Simulation summary

Crystal  Space group  System  Method  Remark  Mean electron effective mass [m_e]
potassium vanadium oxide (KV₂O₅)  #59  -  r2SCAN  doubtful  7.01
Cd2V2O7  Fd-3m  on the lattice of Cd2Ta2O7  TPSS  -  0.75
CdAl₂Se₂Te₂  #1  -  PW91  -  0.20
Al₅P₄As  #44  -3% [100] uniaxial strain  PBEsol  -  0.32